a free-standing (001) film of 6 cation layers cut from polar orthorhombic (Pca21) HfO2, polar axis c, 1×2 cell, with 3 × (F⁻ added on the positive face and O replaced by F on the negative face) per 52 Å² cell; r2SCAN+rVV10 (remark: not checked against measurements; it may have no barrier to the lower form; only metastable); average bond length d_avg in cation layer 1 counted from the face on the positive side of the polarization 2.072 angstrom; average bond length d_avg in cation layer 2 counted from the face on the positive side of the polarization 2.131 angstrom; average bond length d_avg in cation layer 3 counted from the face on the positive side of the polarization 2.130 angstrom; average bond length d_avg in cation layer 4 counted from the face on the positive side of the polarization 2.130 angstrom; average bond length d_avg in cation layer 5 counted from the face on the positive side of the polarization 2.128 angstrom; average bond length d_avg in cation layer 6 counted from the face on the positive side of the polarization 2.065 angstrom
a free-standing (001) film of 6 cation layers cut from monoclinic (P21/c) ZrO2, 1×2 cell, bare; r2SCAN+rVV10 (remark: not checked against measurements); mean nearest-neighbor cation–anion distance in cation layer 1 from the surface (two-face average) 2.054 angstrom; mean nearest-neighbor cation–anion distance in cation layer 2 from the surface (two-face average) 2.139 angstrom; mean nearest-neighbor cation–anion distance in cation layer 3 from the surface (two-face average) 2.142 angstrom
slab model of the monoclinic Hf₀.₅Zr₀.₅O₂ (111) surface (P21/c, free-standing, 5 cation layers), interleaved Hf and Zr planes, top and bottom surfaces each with 6 H₂O adsorbed per 49 Å² cell; r2SCAN+rVV10 (remark: not checked against measurements; some molecules are loosely bound and turn easily; sensitive to the arrangement of H); average bond length in cation layer 1 from the surface with the higher vacuum level 2.136 angstrom; average bond length in cation layer 2 from the surface with the higher vacuum level 2.130 angstrom; average bond length in cation layer 3 from the surface with the higher vacuum level 2.132 angstrom; average bond length in cation layer 4 from the surface with the higher vacuum level 2.130 angstrom; average bond length in cation layer 5 from the surface with the higher vacuum level 2.137 angstrom
8-cation-layer α-Ga₂O₃(011̄2) slab (corundum, R3̄c) in vacuum, hkl in the 5.0 × 5.0 × 13.4 Å cell setting, 3 H₂O/27 Å² adsorbed on each face; r2SCAN+rVV10 (remark: not checked against measurements); mean nearest-neighbor cation–anion distance in cation layer 1 from the surface (two-face average) 1.976 angstrom; mean nearest-neighbor cation–anion distance in cation layer 2 from the surface (two-face average) 1.981 angstrom; mean nearest-neighbor cation–anion distance in cation layer 3 from the surface (two-face average) 1.984 angstrom; mean nearest-neighbor cation–anion distance in cation layer 4 from the surface (two-face average) 1.983 angstrom
(101̄0) slab in vacuum with 6 cation layers cleaved from bulk wurtzite ZnO (space group P6_3mc), 2×1 supercell, 3 HF adsorbed on each surface per 34 Å² cell; r2SCAN+rVV10 (remark: not checked against measurements); mean nearest-neighbor cation–anion distance in cation layer 1 from the surface (two-face average) 1.991 angstrom; mean nearest-neighbor cation–anion distance in cation layer 2 from the surface (two-face average) 1.970 angstrom; mean nearest-neighbor cation–anion distance in cation layer 3 from the surface (two-face average) 1.969 angstrom